Calculated properties

1. pristine Cu(111) compared to a-SiO2 with a surface OH density of 4.1 per nm², initial uptake of trichloro(cyclopentadienyl)hafnium with no inhibitor, gas-phase precursor at a pressure of 10 Pa: transition-state theory on optB88-vdW//r2SCAN+rVV10 (no better than guessing on published processes) (remark: r2SCAN+rVV10 missed its lab check on sticking probabilities; first steps on ideal surfaces, not a film's selectivity; one patch of a glass that a learned potential made; the limits are for a further step that takes 1 s or no time; the slab has a lower form; this approach missed its lab check on selectivity; uptake on SiO2 may be too low) lower limit of log10 of the uptake rate on Cu(111) over that on SiO2 (150 °C) -8.7, lower limit of log10 of the uptake rate on Cu(111) over that on SiO2 (250 °C) -9.6, lower limit of log10 of the uptake rate on Cu(111) over that on SiO2 (350 °C) -9.9, upper limit of log10 of the uptake rate on Cu(111) over that on SiO2 (150 °C) 0.1, upper limit of log10 of the uptake rate on Cu(111) over that on SiO2 (250 °C) 0.7, upper limit of log10 of the uptake rate on Cu(111) over that on SiO2 (350 °C) 1.0